DFT results

Within r2SCAN meta-GGA, PbSbO2Cl (space group Cmcm) is found to have a hole effective mass along the b axis of 0.79 m₀, a c-axis hole effective mass of 3.2 m₀ and an a-axis hole effective mass of 4.9 m₀.

Within r2SCAN meta-GGA, Mg2Co3 (space group C2/m) is found to have a DOS at E$_{F}$ of 0.66 per eV per atom.

MgNi$_{2}$IrO$_{6}$ (space group R3, No. 146) was studied in r2SCAN+U, where its magnitude of m$_{s}$(Ni) with SOC equals 1.55 Bohr magnetons, its magnitude of m$_{s}$(Ir) with SOC equals 0.95 Bohr magnetons and its total spin magnetization with SOC equals 1.15 μB per formula unit.

TaVW$_{6}$ (space group Cmmm, No. 65) was studied in r2SCAN meta-GGA, where its elastic constant C$_{11}$ equals 498 GPa, its elastic constant C$_{12}$ equals 187 GPa, its elastic constant C$_{13}$ equals 189 GPa, its elastic constant C$_{22}$ equals 456 GPa, its elastic constant C$_{23}$ equals 226 GPa and its elastic constant C$_{33}$ equals 454 GPa.

BaSrIn$_{4}$ (space group P-6m2, No. 187) was studied in r2SCAN meta-GGA, where its mean Ba Bader volume equals 28.9 Å^3, its mean Sr Bader volume equals 21.1 Å^3 and its mean In Bader volume equals 34.8 Å^3.

TaNbSi$_{2}$Sb$_{2}$ (space group P4mm, No. 99) was studied in r2SCAN meta-GGA, where its mean Ta Bader volume equals 15.1 Å^3, its mean Nb Bader volume equals 14.8 Å^3, its mean Si Bader volume equals 16.4 Å^3 and its mean Sb Bader volume equals 23.4 Å^3.

Gd$_{3}$AlCrS$_{7}$ (space group P1, No. 1) was studied in r2SCAN meta-GGA, where its elastic constant C$_{24}$ equals 1.0 GPa, its elastic constant C$_{25}$ equals -4.3 GPa, its elastic constant C$_{26}$ equals 0.8 GPa, its elastic constant C$_{34}$ equals -2.0 GPa, its elastic constant C$_{35}$ equals 1.3 GPa and its elastic constant C$_{36}$ equals -0.6 GPa.

Rb$_{2}$Sn$_{3}$Cl$_{8}$ (space group C2/m, No. 12) was studied in r2SCAN+rVV10, where its hull distance equals 82 meV atom⁻¹, its cohesive energy equals 3.24 eV/atom, its ρ$_{calc}$ equals 3.17 g cm⁻³ and its ΔH$_{f}$ (incl. SOC) equals -1.502 eV/atom.